First-principles data

SevenNet-0 (machine-learned potential) predicts that Ir₄Zr₃HfCa₂ (C222, No. 21) has a highest Γ-point phonon frequency of the simulation cell of 196.4 cm-1 and an excess enthalpy over a mechanical mixture of I4/mmm CaHf₂Ir₂ and I4/mmm CaZr₂Ir₂ of -0.350 meV atom⁻¹. PET-OMAD-S (machine-learned potential) gives the PdSc₂Si₂ (100) surface (P4/mbm, No. 127) (6.3 Å slab) a surface energy per unit area of 1.74 J/m2. LDA predicts that the (010) surface of lapieite (NiCuSbS₃) (11.1 Å slab) (remark: doubtful: it includes the strain energy of another functional's geometry) has a surface energy per unit area of 0.89 J/m2. HSE06 predicts that the (10-10) surface of Sc3RuGa2Al3 (P-62m) (22.9 Å film) has a workfunction of 3.65 eV. r2SCAN predicts that the Ga₂Rh₄Mg₅ (001) surface (P-1, No. 2) (22.4 Å slab) has a mean NN distance of 2.553 Å, a film thickness (nucleus to nucleus) of 21.11 Å and a minimum interatomic distance of 2.387 Å. MACE-MPA-0 (machine-learned potential) gives Ni₃Pt₃TiHf (Fmmm, No. 69) a volume per atom of 14.2 A^3/atom. PBEsol predicts that Ga₃IrHf₂ (R-3m, No. 166) has a D(E) averaged from about 0.4 eV below to about 0.4 eV above E_F of 0.604 states/eV per atom. r2SCAN gives the Ni₂YB₂C (100) surface (I4/mmm, No. 139) (7.0 Å slab) a mean NN distance of 1.825 Å, a film thickness (nucleus to nucleus) of 5.470 Å and a minimum interatomic distance of 1.453 Å. HSE06 gives neutral antisite Sc on the Mg sublattice (next to 1 Mg, 3 Sc and 12 Zn) in Zn₈ScMg₃ (P3m1, No. 156) (36 atoms per supercell) a D(E) averaged from about 0.4 eV below to about 0.4 eV above E_F of 0.320 states/eV per atom. r2SCAN+D4+SOC predicts that ordered Mg₀.₂Zn₀.₈Se (I-4, No. 82) has an electron band mass of 0.14 m₀. LDA predicts that TiHfU₂Cs₂Te₁₀ (P2/m, No. 10) (remark: doubtful: it includes the strain energy of another functional's geometry) has a ΔH_f of -0.76 eV atom⁻¹. GW (G0W0@r2SCAN) gives a freestanding sheet of Ge₄SSe₂Te (Pm, No. 6) (3-layer) a theoretical direct gap E_g,dir of 1.568 eV. HSE06 predicts that the AgZrHf (110) surface (I4mm, No. 107) (4.5 Å slab) has a workfunction of 3.89 eV. r2SCAN gives a neutral Si vacancy in Zr6CoSi2 (P31m) (27-atom cell, from the pure elements) an energy of formation of 3.66 eV. LDA predicts that a neutral Ag-on-Al antisite (next to 8 Al and 4 Ti) in TiAgCuAl9 (P4mm) (24-atom cell) has a D(E) averaged from about 0.4 eV below to about 0.4 eV above E_F of 0.446 states/eV per atom. HSE06 predicts that B replacing In in zinc blende InAs (F-43m, No. 216) (site fraction 1/16) has a substitution energy E_sub of 1.97 eV. r2SCAN gives the AuMgSb (110) surface (F-43m, No. 216) (13.7 Å slab) a workfunction of 3.99 eV. vdW-DF3-opt1 gives the (001) surface of SrLa4Se5 (I4/mmm) (15.1 Å film) a workfunction of 2.76 eV. r2SCAN gives Ta substituting for Hf in HfZrTi2N4 (R-3m) (1 in 4) a unit-cell edge length a of 3.116 Å, a cell length c of 30.32 Å, a mean dopant-site bond length (CN = 6) of 2.205 Å and a relative change in mean atomic volume of -0.670 %. optPBE-vdW gives a neutral interstitial Xe atom in Cu₂Li₂TeO₆ (C2/m, No. 12) (33 atoms per supercell) (remark: doubtful) a theoretical largest energy gap near the Fermi level of 0.907 eV. optB88-vdW predicts that Li2HfBr6 (P-31m) has a theoretical largest energy gap near the Fermi level of 3.046 eV and a theoretical gap between the highest occupied and lowest unoccupied levels of 3.046 eV. MGGAC gives a neutral Fe vacancy defect in Ni₃FeS₄ (P-43m, No. 215) (32 atoms per supercell) (remark: doubtful) a D(E) averaged from about 0.4 eV below to about 0.4 eV above E_F of 0.538 states/eV per atom, a spin polarisation near the Fermi level of 62.72 %, a net μ_spin per cell of 4.018 Bohr magnetons and a largest on-site spin moment of 2.672 Bohr magnetons. r2SCAN+D3(BJ) gives Bi substituting for Se in Zr3Se2Te4 (P-3m1) (1 in 8) a unit-cell edge length a of 3.913 Å, a cell length c of 19.65 Å, a mean dopant-site bond length (CN = 3) of 3.010 Å and a relative change in mean atomic volume of -0.096 %. GAM gives a neutral Ba vacancy defect (site 1 of 2) in ordered Ba₀.₇₅Ca₀.₂₅F₂ (I4/mmm, No. 139) (24 atoms per supercell) a net μ_spin per cell of 2 Bohr magnetons and a largest on-site spin moment of 0.154 Bohr magnetons.